MgZrAu4 (Cmmm) | r²SCAN | interband ε2 (3 eV) 15 | interband ε2 (5 eV) 11
Cu2Cd Laves phase (P63/mmc) | r²SCAN | interband ε2 (0.5 eV) 98 | interband ε2 (0.75 eV) 46 | interband ε2 (1 eV) 43 | interband ε2 (1.25 eV) 31 | interband ε2 (1.5 eV) 14 | interband ε2 (2 eV) 8.1
tetragonal Ho5Tl3 (I4/mcm) | r²SCAN | interband ε2 (3 eV) 9.2 | interband ε2 (5 eV) 9.0
Ca4Au3Ge (Pmm2) | r²SCAN | interband ε2 (0.5 eV) 48 | interband ε2 (0.75 eV) 38 | interband ε2 (1 eV) 30 | interband ε2 (1.25 eV) 20 | interband ε2 (1.5 eV) 13 | interband ε2 (2 eV) 11
tetragonal Hf2Ru3Al (P4/mmm) | r²SCAN | interband ε2 (3 eV) 18 | interband ε2 (5 eV) 13
CaLaMgSn (F-43m) | r²SCAN | interband ε2 (0.5 eV) 13 | interband ε2 (0.75 eV) 17 | interband ε2 (1 eV) 17 | interband ε2 (1.25 eV) 24 | interband ε2 (1.5 eV) 25 | interband ε2 (2 eV) 18
Ca3CuAu6Ge4 (Imm2) | r²SCAN | interband ε2 (3 eV) 14 | interband ε2 (5 eV) 5.6
Mg3Rh3Ga2 (Immm) | r²SCAN | interband ε2 (3 eV) 11 | interband ε2 (5 eV) 8.5
orthorhombic Y5Zr3 (Cmmm) | r²SCAN | interband ε2 (0.5 eV) 95 | interband ε2 (0.75 eV) 56 | interband ε2 (1 eV) 37 | interband ε2 (1.25 eV) 27 | interband ε2 (1.5 eV) 22 | interband ε2 (2 eV) 17
tetragonal LaPtInGa2 (P4/nmm) | r²SCAN | interband ε2 (0.5 eV) 47 | interband ε2 (0.75 eV) 31 | interband ε2 (1 eV) 24 | interband ε2 (1.25 eV) 22 | interband ε2 (1.5 eV) 31 | interband ε2 (2 eV) 26
hexagonal Mg3NiIn3Ge2 (P-62m) | r²SCAN | interband ε2 (3 eV) 24 | interband ε2 (5 eV) 5.9
tetragonal La2Pd4ZnP3 (P-4m2) | r²SCAN | interband ε2 (3 eV) 11 | interband ε2 (5 eV) 7.3